formula, case, functional, ZPE(TS) − ZPE(adsorbed reactants) [eV], zero-point correction to ETS − E(separated reactants) [eV], ZPE contribution to the adsorption energy of the intact reactant [eV], reaction zero-point energy change ΔZPE (infinitely separated reactants to infinitely separated products) [eV]
α-cristobalite SiO2(101) with 4.9 single silanols per nm², "reaction O-InMe2* + N2O → O-InMe(OMe)* + N2 (oxidant's insertion; following O-H* + InMe3 → O-InMe2* + CH4; the grafted In is bonded to one O and one OH of the surface), 1.63 nm² cell", r2SCAN+rVV10, -0.08, -0.07, 0.00, -0.01